one-shot HSE06 on r2SCAN+rVV10 orbitals and geometries predicts that a free-standing (100) slab of polar orthorhombic (Pca21) Hf0.5Zr0.5O2 with 6 cation layers (polar axis along c, alternating Hf and Zr planes, 2 HF adsorbed per 26 Å² surface cell on each side) (remark: not checked against measurements; the bare film is only metastable) has a ΔE per adsorbed HF with respect to the clean film (negative when adsorption is favored) of -1.793 eV.